First-principles data

gallium zinc oxide (amorphous, 1 Ga per 1 Zn), Ga atom (bonded to 4 O; 2.82 Å from the defect) at interstitial H (charge +1; as a hydroxyl; nearest metals Zn at 2.5 Å, Ga at 2.5 Å, Zn at 2.5 Å, Zn at 2.6 Å and Ga at 2.8 Å) by r2SCAN (remark: such values missed their lab check; a learned potential made the glass; includes a lasting rearrangement of the glass) -> C_Q(⁷¹Ga) 18.2 MHz, EFG asymmetry parameter η 0.29
the reaction Mo(N(CH3)2)4* → Mo(CH3NCH2)(N(CH3)2)3* + H* on Si-terminated tetragonal MoSi2(112) precovered with 6.1 Cl per nm², 1.65 nm² cell by r2SCAN+rVV10//rev-vdW-DF2 (remark: the same calculation in rev-vdW-DF2 missed its lab check on clean surfaces' barriers; the surface itself rearranges; includes a transfer of charge that depends on the cell, and is probably overstated; the layer rearranges into a higher form than its reference, and a lower one may exist; the search may have missed a lower arrangement of the layer; may include a further rebuilding of the surface) -> activation energy (Ea) relative to the adsorbed reactant state 1.21 eV
adsorbate-free α-Al2O3(0001), band of the torsion of CH3 bonded to Si (mixed with the motion of the slab's own bonds; the higher in wavenumber of 2 such; one mode per cell) at the reacting site after the step SiMe3Cl → SiMe3* + Cl*, 1.4 nm² supercell by PBEsol (remark: not checked against measurements; other bonds also changed, which the equation doesn't show; the product may have lower forms; less sure, as it couples to atoms that were held) -> integrated IR absorption intensity per cell, polarised along the surface normal 13 km/mol
Ir(cyclo[CCH2CH2CHCHCH2CH2CH])(EtC5H4) on Ir(100) by rev-vdW-DF2 (remark: this method missed its lab check; an adsorbate's ring lies on the surface, and has nearly left its metal) -> formation energy w.r.t. Ir(s) + CH4(g) + H2(g) 10.73 eV
hexagonal boron nitride, C–vacancy complex (CN–VB), at the measured lattice, charge -1, spin 1/2, about C1 symmetry, nucleus: B with 2 N at 1.40 to 1.45 Å and 1 C at 1.56 Å, 1.56 Å from the atom with the most spin by HSE06 (remark: a lower, rearranged state exists; in a test radical the isotropic part was over 25% off the all-electron value) -> boron-11 hyperfine tensor eigenvalue closest to zero -10.8 MHz, boron-11 HFC principal value (second largest in magnitude) -17.9 MHz, principal ¹¹B hyperfine coupling constant with the largest absolute value -23.9 MHz, core contribution to A_iso(¹¹B) -4.00 MHz
Ru(0001), with a quarter layer of O in hcp hollows (2×2), recoil ejection of O from the surface, velocity given to the outermost O atom at 25° from the outward normal, random unshadowed azimuth, O-Ru bonds to the surface: 3, 1.01 nm² cell, T = 0 K by r2SCAN molecular dynamics (remark: this method missed its lab check on differences between elements' cohesive energies; a weaker kick sends it skimming sideways, and might free it in the end; from the kinematics of one elastic head-on hit from behind, so not a sputtering threshold) -> min. He ion impact energy for threshold recoil 11.6 eV, min. Ne ion impact energy for threshold recoil 7.52 eV, min. Ar ion impact energy for threshold recoil 9.08 eV, min. Kr ion impact energy for threshold recoil 13.8 eV, min. Xe ion impact energy for threshold recoil 19.1 eV, threshold electron energy for knock-on ejection 51.5 keV
diamond-cubic Ge in Fd-3m, B on Ge's site next to interstitial Li, in its lowest form at each charge by DD-r2SCAN -> Ω_rel at q = 0 -14.2 Å3, formation energy sensitivity to equibiaxial tensile strain in the (001) plane for the defect with charge 0, ∂E_form/∂ε 85 meV/%, dE_f/dε for uniaxial stress ∥ [110] (ε > 0 in tension, q = 0, min. over orientations) 37 meV/%, highest slope of formation energy vs. tensile strain among defect orientations, uniaxial stress along [110], charge 0 47 meV/%
amorphous In-Ga-Zn oxide (In:Ga:Zn = 1:4:1), In atom (bonded to 4 O; 3.34 Å from the defect) at an O vacancy (charge +2; the missing O was bonded to 3 Ga; nearest metals Ga at 2.3 Å, Ga at 2.3 Å, Ga at 2.9 Å, Zn at 3.0 Å and Ga at 3.0 Å) by r2SCAN (remark: such values missed their lab check, which had only other elements; a learned potential made the glass; includes a lasting rearrangement of the glass) -> QCC C_Q for In-115 -179 MHz, EFG asymmetry parameter η 0.55
amorphous Ga-Zn oxide (Ga:Zn = 1:5), Zn atom (bonded to 4 O; to 5 O without the defect; 3.42 Å from the defect) at interstitial H (charge -1; as a hydroxyl; nearest metals Zn at 2.3 Å, Zn at 2.5 Å, Zn at 2.8 Å, Zn at 3.0 Å and Zn at 3.4 Å) by LAK on r2SCAN geometries (remark: such values missed their lab check; a learned potential made the glass; metals trap two of the electrons, and in HSE06 such forms are almost never as stable as charge +1; includes a lasting rearrangement of the glass) -> ⁶⁷Zn quadrupolar coupling constant C_Q -20.3 MHz
a shorted capacitor of polar (Pca21) Hf0.5Zr0.5O2 (001) between Mo(110) electrodes, 8 cation planes thick, ordered alloy, bcc Mo strained to fit the film, abrupt single-domain model, polarization counted from cubic fluorite, with 1/2 O removed and 1/2 F added for each outermost cation at its top interface by PBEsol on r2SCAN+rVV10 geometries (remark: not checked against measurements; such voltages were far off in lab checks, mostly with the wrong sign) -> (φn^top − φn^bottom)/e at zero displacement field 0.01 V
indium zinc oxide (amorphous, 5 In per 1 Zn), O atom (bonded to 4 In; 3.97 Å from the defect) at interstitial H (charge -1; as H on metal; nearest metals In at 1.8 Å, In at 2.1 Å, In at 2.8 Å, In at 3.1 Å and In at 3.2 Å) by r2SCAN (remark: such values missed their lab check; a learned potential made the glass; usually not the lowest form at this charge) -> ¹⁷O QCC (C_Q) 1.80 MHz, EFG asymmetry parameter η 0.40
MoOCl3 + SiH2Cl2 → Mo(SiH2ClO)Cl4 (addition, gas phase) by transition-state theory with Eckart tunneling on PBE0-D3(BJ)//ωB97X-D3(BJ) (remark: not checked against measurements; may be far slower at low pressure) -> log10(k∞/cm³ molecule⁻¹ s⁻¹) at 100 °C -23.0, log10(k∞/cm³ molecule⁻¹ s⁻¹) at 200 °C -21.5, log10(k∞/cm³ molecule⁻¹ s⁻¹) at 300 °C -20.5, log10(k∞/cm³ molecule⁻¹ s⁻¹) at 400 °C -19.7
La-V co-doped m-ZrO2 (P21/c), 3.12 cat% La and 3.12 cat% V, zero stress, one Zr30LaVO64 special quasirandom structure (SQS) by r2SCAN+rVV10 -> direction-averaged clamped-strain static permittivity 21.7, ε_min^S (static, smallest principal value) 17.4, middle eigenvalue of the static dielectric tensor at fixed strain 22.2, ε_max^S (static, largest principal value) 25.5
zinc(II) oxide (ZnO), Tc substituting for Zn, charge +3, spin 1, about C3v symmetry, nucleus: O with 1 Tc at 1.98 Å and 3 Zn at 2.09 Å, 1.98 Å from the atom with the most spin by HSE06 -> ¹⁷O A-tensor eigenvalue of smallest magnitude 6.58 MHz, ¹⁷O HFC principal value Aii (second largest in magnitude) -8.33 MHz, ¹⁷O principal hyperfine coupling constant (largest in magnitude) -8.33 MHz, core contribution to the ¹⁷O Fermi contact term 6.52 MHz
bond cleavage in IrCl(CO)3* yielding Ir(CO)3* and Cl* on the Al/Ir-terminated (110) facet of IrAl decorated with Ir adatoms at 15.6 nm⁻², 1.02 nm² surface supercell by rev-vdW-DF2 -> breaking Ir-Cl bond distance at the TS 3.06 angstrom, transition-state imaginary-mode wavenumber with immobile slab atoms, sign dropped 94 cm⁻¹, net charge on the adsorbate at the saddle point (Bader partitioning) -0.53 e, ΔZPE‡ (forward) -0.01 eV
pristine β-Si3N4(0001), surface Si atom (bonded to 3 N, and to N of the adsorbate; 0.4 Å below the adsorbate-free surface's top heavy atom) beside intact adsorbed NF3, θ = 0.67 nm⁻² by r2SCAN on r2SCAN+rVV10 geometries (remark: the surface is metastable, as it has a lower form; at best metastable, as a reacted form is lower) -> Q_Bader of Si (ground state) 2.98 e, Bader charge of Si with the core hole (hole charge included) 2.81 e